First-principles data

crystal  case  theory  remark  distance between the Al and C atoms that become bonded in the reaction [angstrom]  Al-C Mayer bond order (bond formed by the reaction)
the reactant complex of the gas-phase ligand exchange NiCp(NO) + AlH3 → NiH(NO) + AlH2Cp  singlet  ωB97X-D3(BJ)  spin-contaminated  3.04  0.17